Relaxed structures from a DFT study of Os on Mo's site at the 1/2⟨111⟩ 71° mixed dislocation in Mo (Im-3m)

They can include metastable forms and reference structures, such as a clean host or a free molecule. Learned potentials proposed many of the starting structures, and made any amorphous part.

The defect in the dipole's cell (Mo608Os), relaxed in PBEsol with the first 417 atoms held:
609
Lattice="37.2058 0 -0.4518 1.2365 31.0146 0.4354 0 0 8.1315" pbc="T T T"
Mo 36.503 13.11 -0.17
Mo 25.064 1.937 -0.149
Mo 32.927 1.933 -0.083
Mo 28.993 4.07 -0.117
Mo 36.82 4.25 -0.085
Mo 21.181 4.267 -0.144
Mo 25.13 6.333 -0.12
Mo 32.86 6.316 -0.112
Mo 17.371 6.608 -0.111
Mo 28.992 8.49 -0.117
Mo 36.648 8.634 -0.127
Mo 21.357 8.67 -0.1
Mo 32.789 10.741 -0.128
Mo 25.204 10.775 -0.101
Mo 13.905 9.036 0.001
Mo 17.725 11.089 -0.047
Mo 14.124 13.567 0.037
Mo 17.855 15.637 0.018
Mo 10.41 11.468 0.111
Mo 10.399 15.875 0.106
Mo 6.924 9.01 0.228
Mo 6.688 13.537 0.182
Mo 2.95 15.581 0.2
Mo 3.434 6.584 0.337
Mo 3.089 11.046 0.273
Mo 3.693 2.279 0.429
Mo 7.634 4.643 0.438
Mo 38.205 30.953 0.424
Mo 7.77 0.3 0.521
Mo 15.705 0.194 0.643
Mo 11.747 2.535 0.604
Mo 19.779 2.158 0.719
Mo 15.888 4.507 0.737
Mo 11.963 6.821 0.708
Mo 27.685 1.873 0.775
Mo 35.569 2.031 0.842
Mo 31.592 4.093 0.797
Mo 23.794 4.17 0.767
Mo 27.705 6.286 0.785
Mo 35.445 6.386 0.794
Mo 19.969 6.503 0.786
Mo 31.546 8.502 0.784
Mo 23.896 8.584 0.795
Mo 16.336 8.886 0.841
Mo 27.727 10.72 0.792
Mo 35.31 10.815 0.764
Mo 20.198 10.967 0.831
Mo 16.582 13.432 0.902
Mo 5.072 28.987 0.946
Mo 9.275 9.206 1.041
Mo 12.848 11.391 0.952
Mo 9.16 13.642 1.036
Mo 12.898 15.846 0.98
Mo 9.136 18.08 1.014
Mo 5.331 20.204 1.024
Mo 12.914 20.298 0.997
Mo 1.457 22.284 1.022
Mo 9.094 22.517 1.004
Mo 5.196 24.632 0.994
Mo 12.935 24.733 1.003
Mo 1.182 26.657 0.961
Mo 16.847 26.849 1.021
Mo 9.049 26.926 0.991
Mo 12.955 29.146 1.013
Mo 5.542 11.198 1.137
Mo 5.418 15.718 1.07
Mo 1.664 17.777 1.082
Mo 6.079 6.699 1.244
Mo 1.978 8.735 1.219
Mo 1.771 13.242 1.159
Mo 2.253 4.361 1.279
Mo 2.436 0.066 1.365
Mo 6.379 2.417 1.367
Mo 36.948 28.74 1.36
Mo 10.411 0.344 1.469
Mo 10.405 4.759 1.465
Mo 37.551 19.973 1.516
Mo 18.37 0.067 1.57
Mo 22.428 2.039 1.639
Mo 14.434 2.425 1.569
Mo 37.691 15.438 1.589
Mo 30.302 1.872 1.702
Mo 26.396 4.1 1.68
Mo 34.199 4.157 1.712
Mo 18.549 4.379 1.656
Mo 30.28 6.28 1.691
Mo 22.553 6.41 1.687
Mo 14.726 6.717 1.691
Mo 26.442 8.519 1.693
Mo 34.1 8.553 1.686
Mo 18.83 8.77 1.719
Mo 30.258 10.707 1.687
Mo 22.694 10.862 1.719
Mo 34.012 13.005 1.66
Mo 15.277 11.234 1.798
Mo 19.039 13.299 1.776
Mo 11.562 9.219 1.891
Mo 11.65 13.653 1.893
Mo 7.902 15.827 1.942
Mo 15.384 15.757 1.855
Mo 11.649 18.09 1.903
Mo 15.437 20.244 1.889
Mo 7.852 20.278 1.916
Mo 3.993 22.384 1.915
Mo 11.648 22.529 1.905
Mo 7.78 24.703 1.9
Mo 15.511 24.686 1.909
Mo 3.821 26.769 1.873
Mo 11.648 26.949 1.905
Mo 7.714 29.086 1.871
Mo 15.577 29.082 1.937
Mo 7.973 11.368 1.982
Mo 4.231 13.387 2.03
Mo 4.138 17.908 1.959
Mo 0.83 6.478 2.149
Mo 4.482 8.855 2.097
Mo 0.609 10.919 2.105
Mo 1.02 2.149 2.216
Mo 4.919 4.491 2.198
Mo 8.834 6.815 2.218
Mo 35.532 30.827 2.206
Mo 5.109 0.192 2.293
Mo 9.07 2.532 2.331
Mo 13.05 0.301 2.416
Mo 17.114 2.289 2.507
Mo 13.177 4.653 2.495
Mo 36.503 13.11 2.54
Mo 25.064 1.937 2.562
Mo 32.927 1.933 2.628
Mo 28.993 4.07 2.593
Mo 36.82 4.25 2.625
Mo 21.181 4.267 2.567
Mo 25.13 6.333 2.59
Mo 32.86 6.316 2.599
Mo 17.371 6.608 2.6
Mo 28.992 8.49 2.594
Mo 36.648 8.634 2.584
Mo 21.357 8.67 2.61
Mo 32.789 10.741 2.583
Mo 25.204 10.775 2.61
Mo 13.905 9.036 2.712
Mo 17.725 11.089 2.663
Mo 14.124 13.567 2.748
Mo 17.855 15.637 2.729
Mo 2.414 28.87 2.735
Mo 10.41 11.467 2.822
Mo 10.399 15.875 2.816
Mo 6.629 18.014 2.839
Mo 14.158 18.044 2.789
Mo 2.826 20.1 2.846
Mo 10.383 20.311 2.812
Mo 6.541 22.465 2.813
Mo 14.199 22.5 2.805
Mo 2.604 24.541 2.802
Mo 10.36 24.739 2.807
Mo 6.441 26.862 2.786
Mo 14.244 26.919 2.819
Mo 10.339 29.147 2.796
Mo 6.924 9.01 2.939
Mo 6.688 13.537 2.893
Mo 2.95 15.581 2.911
Mo 18.212 28.98 2.86
Mo 3.434 6.584 3.047
Mo 3.089 11.046 2.983
Mo 3.693 2.279 3.139
Mo 7.634 4.643 3.148
Mo 38.205 30.953 3.135
Mo 7.77 0.3 3.232
Mo 11.747 2.535 3.315
Mo 15.705 0.194 3.353
Mo 19.779 2.158 3.43
Mo 15.888 4.507 3.448
Mo 11.963 6.821 3.419
Mo 27.685 1.873 3.485
Mo 31.592 4.093 3.508
Mo 23.794 4.17 3.477
Mo 27.705 6.286 3.495
Mo 35.445 6.386 3.505
Mo 19.969 6.503 3.497
Mo 31.546 8.502 3.495
Mo 23.896 8.584 3.505
Mo 27.727 10.72 3.502
Mo 35.31 10.815 3.475
Mo 20.198 10.967 3.542
Mo 35.569 2.031 3.553
Mo 16.336 8.886 3.552
Mo 16.582 13.432 3.612
Mo 12.848 11.391 3.662
Mo 9.16 13.642 3.746
Mo 12.898 15.846 3.691
Mo 9.136 18.08 3.725
Mo 5.331 20.204 3.735
Mo 12.914 20.298 3.707
Mo 1.457 22.284 3.732
Mo 9.094 22.517 3.714
Mo 5.196 24.632 3.704
Mo 12.935 24.733 3.714
Mo 1.182 26.657 3.671
Mo 16.847 26.849 3.732
Mo 9.049 26.926 3.701
Mo 5.072 28.987 3.657
Mo 12.955 29.146 3.724
Mo 9.274 9.205 3.752
Mo 5.542 11.198 3.848
Mo 5.418 15.718 3.78
Mo 1.664 17.777 3.792
Mo 1.978 8.735 3.929
Mo 1.771 13.242 3.869
Mo 2.253 4.361 3.99
Mo 6.079 6.699 3.954
Mo 2.436 0.066 4.075
Mo 6.379 2.417 4.078
Mo 36.948 28.74 4.071
Mo 10.411 0.344 4.179
Mo 10.405 4.759 4.176
Mo 37.551 19.973 4.227
Mo 18.37 0.067 4.28
Mo 22.428 2.039 4.349
Mo 14.434 2.425 4.279
Mo 37.691 15.438 4.299
Mo 30.302 1.872 4.413
Mo 26.396 4.1 4.39
Mo 34.199 4.157 4.423
Mo 18.549 4.379 4.367
Mo 30.28 6.28 4.402
Mo 22.553 6.41 4.398
Mo 14.726 6.717 4.402
Mo 26.442 8.519 4.404
Mo 34.1 8.553 4.396
Mo 18.83 8.77 4.429
Mo 30.258 10.707 4.397
Mo 22.694 10.862 4.429
Mo 34.012 13.005 4.37
Mo 15.277 11.234 4.509
Mo 19.039 13.299 4.487
Mo 11.562 9.219 4.602
Mo 11.65 13.653 4.603
Mo 15.384 15.757 4.565
Mo 11.649 18.09 4.613
Mo 15.437 20.244 4.6
Mo 7.852 20.278 4.627
Mo 3.993 22.384 4.626
Mo 11.648 22.529 4.616
Mo 7.78 24.703 4.61
Mo 15.511 24.686 4.619
Mo 3.821 26.769 4.584
Mo 11.648 26.949 4.616
Mo 7.714 29.086 4.581
Mo 15.577 29.082 4.647
Mo 7.973 11.368 4.693
Mo 4.231 13.387 4.741
Mo 7.902 15.827 4.653
Mo 4.138 17.908 4.669
Mo 4.482 8.855 4.808
Mo 0.609 10.919 4.816
Mo 1.02 2.149 4.926
Mo 4.919 4.491 4.909
Mo 0.83 6.478 4.86
Mo 8.834 6.815 4.928
Mo 35.532 30.827 4.917
Mo 5.109 0.192 5.004
Mo 9.07 2.532 5.041
Mo 13.05 0.301 5.126
Mo 17.114 2.289 5.218
Mo 13.177 4.653 5.205
Mo 25.064 1.937 5.272
Mo 32.927 1.933 5.338
Mo 28.993 4.07 5.304
Mo 36.82 4.25 5.336
Mo 21.181 4.267 5.277
Mo 25.13 6.333 5.301
Mo 32.86 6.316 5.309
Mo 17.371 6.608 5.31
Mo 28.992 8.49 5.304
Mo 36.648 8.634 5.294
Mo 21.357 8.67 5.321
Mo 32.788 10.741 5.293
Mo 25.204 10.775 5.32
Mo 36.503 13.11 5.251
Mo 13.905 9.036 5.422
Mo 17.725 11.089 5.374
Mo 17.855 15.637 5.439
Mo 2.414 28.87 5.445
Mo 10.41 11.467 5.532
Mo 14.124 13.567 5.459
Mo 10.399 15.875 5.527
Mo 14.158 18.044 5.5
Mo 10.383 20.311 5.522
Mo 6.541 22.465 5.524
Mo 14.199 22.5 5.516
Mo 2.604 24.541 5.512
Mo 10.36 24.739 5.518
Mo 6.441 26.862 5.497
Mo 14.244 26.919 5.529
Mo 10.339 29.147 5.507
Mo 6.924 9.01 5.649
Mo 6.688 13.537 5.603
Mo 2.95 15.581 5.621
Mo 6.629 18.014 5.55
Mo 2.826 20.1 5.556
Mo 18.212 28.98 5.57
Mo 3.089 11.046 5.694
Mo 3.693 2.279 5.85
Mo 3.434 6.584 5.758
Mo 38.205 30.953 5.845
Mo 7.77 0.3 5.942
Mo 7.634 4.642 5.859
Mo 11.747 2.535 6.025
Mo 15.705 0.194 6.064
Mo 19.779 2.158 6.14
Mo 11.963 6.821 6.129
Mo 27.685 1.873 6.196
Mo 31.592 4.093 6.218
Mo 23.794 4.17 6.188
Mo 15.888 4.507 6.158
Mo 27.705 6.286 6.206
Mo 35.445 6.386 6.215
Mo 19.969 6.503 6.207
Mo 31.546 8.502 6.205
Mo 23.896 8.584 6.216
Mo 27.727 10.72 6.213
Mo 35.31 10.815 6.185
Mo 35.569 2.031 6.263
Mo 16.336 8.886 6.262
Mo 20.198 10.967 6.252
Mo 16.582 13.432 6.323
Mo 12.848 11.39 6.373
Mo 12.898 15.846 6.401
Mo 9.136 18.08 6.435
Mo 5.331 20.204 6.445
Mo 12.914 20.298 6.418
Mo 1.457 22.284 6.443
Mo 9.094 22.517 6.425
Mo 5.196 24.632 6.415
Mo 12.935 24.733 6.424
Mo 1.182 26.657 6.382
Mo 16.847 26.849 6.442
Mo 9.049 26.926 6.412
Mo 5.072 28.987 6.367
Mo 12.955 29.146 6.434
Mo 9.274 9.206 6.463
Mo 9.16 13.642 6.457
Mo 5.418 15.718 6.491
Mo 1.664 17.777 6.503
Mo 1.978 8.735 6.64
Mo 5.542 11.198 6.558
Mo 1.771 13.242 6.58
Mo 2.253 4.361 6.7
Mo 6.079 6.699 6.665
Mo 2.436 0.066 6.786
Mo 6.379 2.417 6.789
Mo 36.948 28.74 6.781
Mo 10.411 0.344 6.89
Mo 10.405 4.758 6.887
Mo 37.551 19.973 6.937
Mo 18.37 0.067 6.991
Mo 14.434 2.425 6.99
Mo 37.691 15.438 7.009
Mo 30.302 1.872 7.124
Mo 22.428 2.039 7.06
Mo 26.396 4.1 7.101
Mo 34.199 4.157 7.134
Mo 18.549 4.379 7.078
Mo 30.28 6.28 7.113
Mo 22.553 6.41 7.109
Mo 14.726 6.717 7.113
Mo 26.442 8.519 7.115
Mo 34.1 8.553 7.107
Mo 18.83 8.77 7.14
Mo 30.258 10.707 7.108
Mo 22.694 10.862 7.14
Mo 34.012 13.005 7.081
Mo 15.277 11.234 7.22
Mo 19.039 13.299 7.198
Mo 11.562 9.219 7.313
Mo 11.65 13.653 7.314
Mo 15.384 15.757 7.276
Mo 11.649 18.09 7.324
Mo 15.437 20.244 7.311
Mo 7.852 20.278 7.338
Mo 3.993 22.384 7.337
Mo 11.648 22.529 7.327
Mo 7.78 24.703 7.321
Mo 15.511 24.686 7.33
Mo 3.821 26.769 7.295
Mo 11.648 26.949 7.327
Mo 7.714 29.086 7.292
Mo 7.973 11.368 7.404
Mo 7.902 15.827 7.364
Mo 4.138 17.908 7.38
Mo 15.577 29.082 7.358
Mo 4.482 8.855 7.519
Mo 0.609 10.919 7.527
Mo 4.231 13.387 7.452
Mo 1.02 2.149 7.637
Mo 4.919 4.491 7.62
Mo 0.83 6.478 7.571
Mo 8.834 6.815 7.639
Mo 35.532 30.827 7.627
Mo 5.109 0.192 7.715
Mo 13.05 0.301 7.837
Mo 9.07 2.532 7.752
Mo 17.114 2.289 7.929
Mo 13.177 4.653 7.916
Mo 14.158 18.044 8.211
Mo 10.383 20.311 8.233
Mo 6.541 22.465 8.235
Mo 14.199 22.5 8.227
Mo 2.604 24.541 8.223
Mo 10.36 24.739 8.229
Mo 6.441 26.862 8.208
Mo 14.244 26.919 8.24
Mo 2.414 28.87 8.156
Mo 10.339 29.147 8.218
Mo 6.629 18.014 8.261
Mo 2.826 20.1 8.267
Mo 18.212 28.98 8.281
Mo 32.738 15.2 -0.157
Mo 28.993 12.929 -0.116
Mo 21.505 13.172 -0.057
Mo 25.255 15.254 -0.073
Mo 21.595 17.715 0.005
Mo 21.807 22.246 0.059
Mo 26.011 24.273 0.117
Mo 22.109 26.631 0.133
Mo 26.219 28.58 0.233
Mo 22.278 30.945 0.221
Mo 30.231 30.679 0.326
Mo 30.279 26.291 0.352
Mo 34.269 28.607 0.427
Mo 35.087 19.831 0.648
Mo 34.572 24.321 0.55
Mo 35.221 15.306 0.717
Mo 31.476 17.388 0.745
Mo 31.316 21.843 0.743
Mo 31.506 12.941 0.773
Mo 23.986 13.058 0.824
Mo 27.742 15.168 0.802
Mo 27.777 19.623 0.811
Mo 20.318 15.506 0.892
Mo 24.045 17.562 0.881
Mo 24.313 22.118 0.907
Mo 16.653 17.956 0.961
Mo 20.438 20.051 0.95
Mo 16.746 22.437 0.992
Mo 20.682 24.516 0.997
Mo 24.78 26.491 1.065
Mo 20.87 28.856 1.071
Mo 28.83 24.231 1.174
Mo 28.904 28.486 1.203
Mo 24.94 30.817 1.15
Mo 32.875 30.725 1.273
Mo 33.026 26.386 1.362
Mo 37.209 24.432 1.452
Mo 33.947 17.494 1.601
Mo 33.685 22.022 1.553
Mo 26.483 12.972 1.706
Mo 30.243 15.147 1.677
Mo 26.509 17.444 1.734
Mo 30.213 19.567 1.663
Mo 22.783 15.377 1.764
Mo 19.132 17.843 1.84
Mo 22.909 19.922 1.821
Mo 26.718 21.964 1.752
Mo 19.284 22.352 1.884
Mo 23.297 24.402 1.892
Mo 19.467 26.752 1.931
Mo 27.5 26.353 2.041
Mo 23.543 28.712 1.999
Mo 27.591 30.714 2.091
Mo 31.585 28.501 2.181
Mo 31.838 24.208 2.308
Mo 35.729 26.53 2.305
Mo 36.152 22.164 2.401
Mo 36.406 17.637 2.467
Mo 32.65 19.67 2.51
Mo 28.993 12.929 2.594
Mo 32.739 15.199 2.553
Mo 25.255 15.252 2.639
Mo 28.987 17.368 2.592
Mo 29.034 21.788 2.607
Mo 21.504 13.171 2.653
Mo 21.595 17.714 2.717
Mo 25.349 19.765 2.678
Mo 17.946 20.159 2.777
Mo 21.816 22.247 2.763
Mo 25.962 24.283 2.823
Mo 18.092 24.611 2.809
Mo 22.108 26.632 2.843
Mo 26.219 28.58 2.945
Mo 22.278 30.945 2.932
Mo 30.232 30.679 3.038
Mo 30.273 26.281 3.068
Mo 34.269 28.607 3.137
Mo 34.575 24.321 3.261
Mo 35.221 15.306 3.427
Mo 35.087 19.83 3.357
Mo 31.505 12.942 3.483
Mo 23.986 13.06 3.534
Mo 27.743 15.168 3.51
Mo 31.477 17.386 3.454
Mo 27.775 19.611 3.527
Mo 31.324 21.839 3.464
Mo 20.319 15.507 3.601
Mo 24.054 17.579 3.59
Mo 24.298 22.117 3.633
Mo 16.653 17.956 3.671
Mo 20.437 20.05 3.659
Mo 16.746 22.437 3.703
Mo 20.68 24.517 3.706
Mo 24.788 26.481 3.782
Mo 20.87 28.856 3.781
Mo 28.772 24.201 3.865
Mo 28.905 28.483 3.914
Mo 24.941 30.816 3.861
Mo 32.875 30.725 3.983
Mo 33.026 26.387 4.073
Mo 37.21 24.432 4.163
Mo 33.947 17.494 4.312
Mo 33.694 22.019 4.264
Mo 26.484 12.972 4.418
Mo 30.243 15.148 4.388
Mo 26.513 17.439 4.45
Mo 30.213 19.56 4.379
Mo 22.782 15.375 4.475
Mo 22.905 19.921 4.533
Mo 26.697 21.933 4.453
Mo 19.132 17.844 4.551
Mo 19.286 22.352 4.593
Mo 23.29 24.407 4.603
Mo 19.467 26.751 4.642
Mo 27.494 26.342 4.748
Mo 23.544 28.713 4.711
Mo 27.591 30.714 4.802
Mo 31.585 28.501 4.892
Mo 31.84 24.212 5.017
Mo 35.729 26.53 5.015
Mo 36.15 22.163 5.111
Mo 36.406 17.637 5.178
Mo 32.649 19.668 5.222
Mo 28.993 12.928 5.304
Mo 32.739 15.198 5.263
Mo 25.255 15.254 5.347
Mo 28.995 17.355 5.304
Mo 29.008 21.779 5.328
Mo 21.505 13.171 5.363
Mo 21.596 17.715 5.427
Mo 25.349 19.767 5.397
Mo 17.945 20.158 5.488
Mo 21.795 22.247 5.475
Mo 18.091 24.611 5.52
Mo 25.969 24.243 5.553
Mo 22.109 26.631 5.555
Mo 22.277 30.946 5.642
Mo 26.221 28.576 5.657
Mo 30.231 30.679 5.748
Mo 30.269 26.278 5.771
Mo 34.27 28.608 5.847
Mo 34.572 24.321 5.971
Mo 35.221 15.306 6.138
Mo 35.088 19.829 6.068
Mo 31.506 12.941 6.194
Mo 23.986 13.059 6.245
Mo 27.743 15.167 6.222
Mo 31.477 17.387 6.167
Mo 27.784 19.592 6.234
Mo 31.316 21.839 6.166
Mo 20.318 15.507 6.312
Mo 24.053 17.576 6.3
Mo 24.26 22.126 6.332
Mo 16.653 17.956 6.382
Mo 20.436 20.05 6.37
Mo 16.747 22.437 6.413
Mo 20.679 24.516 6.419
Mo 24.788 26.476 6.492
Mo 20.87 28.856 6.492
Mo 28.806 24.217 6.577
Mo 28.902 28.483 6.623
Mo 24.94 30.817 6.571
Mo 32.875 30.724 6.694
Mo 33.026 26.387 6.784
Mo 37.209 24.432 6.874
Mo 33.947 17.494 7.023
Mo 33.689 22.021 6.974
Mo 26.484 12.972 7.128
Mo 30.243 15.146 7.099
Mo 30.209 19.569 7.092
Os 26.662 21.892 7.143
Mo 22.78 15.372 7.184
Mo 26.51 17.439 7.16
Mo 22.905 19.92 7.243
Mo 19.131 17.843 7.261
Mo 19.283 22.352 7.306
Mo 23.293 24.399 7.316
Mo 19.467 26.752 7.352
Mo 23.54 28.717 7.419
Mo 27.498 26.341 7.463
Mo 27.592 30.715 7.512
Mo 31.585 28.501 7.6
Mo 31.831 24.213 7.728
Mo 35.729 26.529 7.726
Mo 36.148 22.164 7.822
Mo 36.406 17.637 7.889
Mo 32.65 19.67 7.93
Mo 28.989 17.364 8.017
Mo 29.009 21.833 8.021
Mo 25.344 19.765 8.105
Mo 17.946 20.158 8.199
Mo 18.093 24.612 8.231
